- ordered Ga₀.₅Al₀.₅As₀.₅Sb₀.₅ (space group P3m1): DFT-r2SCAN calculated energy gap between occupied and unoccupied states 0.000 eV
- Pb2Sb3AsO12 (space group P312): SevenNet-l3i5 (machine-learned potential) volume 14.8 Å³/atom
- BiSbSeTe₂ (space group C2/m), atomically thin sheet, N = 2 layers: rev-vdW-DF2 electron affinity (EA) 4.66 eV
- MoSTe (space group Cm), atomically thin sheet, N = 2 layers: DFT-r2SCAN E_vac − E_VBM 5.08 eV
- CdZn3O4 (space group P3m1), Li substituting for Zn (site 2 of 3), 1 in 12: MACE-MPA-0 (machine-learned potential) energy of substitution -0.32 eV
- Nb₂TaN₃ (101̄0) surface (space group R32), film thickness 8.9 Å: DFT-PBE average distance from each atom to its closest neighbor 2.158 Å, slab thickness between the outermost nuclei 7.233 Å, shortest interatomic contact 2.047 Å
- Zr₅HfN₆ (010) surface (space group C2/m), film thickness 14.5 Å: DFT-PBE (remark: doubtful: it includes the strain energy of another functional's geometry) surface energy σ 2.53 J/m^2
- ordered ZrGe₀.₅Si₀.₅O₄ (space group I4̄): DFT-PBE unit-cell parameter a 4.844 Å, unit cell dimension c 10.66 Å, density ρ 5.459 g/cc, average distance from each atom to its closest neighbor 1.801 Å, mean Zr–neighbor distance (8 nearest neighbors) 2.226 Å
- IrRuO₄ (space group Cmmm), Ir-site Sb (SbIr), 1-in-4 replacement: PET-MAD-S 1.6 (machine-learned potential) energy of substitution -1.15 eV
- ordered Zr₃Co₂Ge₀.₅Si₂.₅ (space group Cm): DFT-r2SCAN density of states within about 0.4 eV of the Fermi energy 0.699 states/eV per atom
- HgNa₂SI (space group P4/mmm): DFT-r2SCAN (remark: doubtful) density of states within about 0.4 eV of the Fermi energy 0.062 states/eV per atom
- delafossite AgAlO2 (space group R-3m), (11-20) surface, 4.4 Å film: DFT-PBEsol (remark: doubtful: it includes the strain energy of another functional's geometry) surface energy σ 1.52 J/m^2